Computed values

At the r2SCAN+D3(BJ)-ATM level, a neutral Sc-on-Y antisite (site 3 of 4) in monoclinic Y<sub>4</sub>ScSe<sub>7</sub> (space group Cm, No. 8) (36 atoms per supercell) shows a density of states within about 0.4 eV of the Fermi level of 0.247 states/eV per atom.
At the PET-OMat-S (machine-learned potential) level, Ga substituting for Ge in Ni5Al2Ge (space group C2/m) (1 in 4) shows a substitution energy of -0.28 eV.
At the MACE-MPA-0 (machine-learned potential) level, Hf3NbAl2C2 (space group P3m1) shows a volume of 16.2 Å³/atom.
According to MACE-MPA-0 (machine-learned potential), monoclinic Pd<sub>2</sub>Au<sub>3</sub>In<sub>2</sub> (space group C2/m, No. 12) has a volume of 18.2 Å³/atom.